First-principles data

La4PdO8 (Cmmm, no. 65); DD-r2SCANH; calculated band gap E_g: 3.4 eV
Mo2Fe3Ni4 (C2/m, no. 12); SevenNet-l3i5 (machine-learned potential); cell volume per atom: 12 Å^3/atom
NiPd2Fe (P4/mmm, no. 123), biaxially strained by -1% in the (001) plane; DFT-PBEsol (remark: doubtful); average Fermi velocity: 2.825 10⁵ m/s
Nb3VSe10 (Pm, no. 6); HSE06+D3(BJ); calculated min. direct gap: 0.377 eV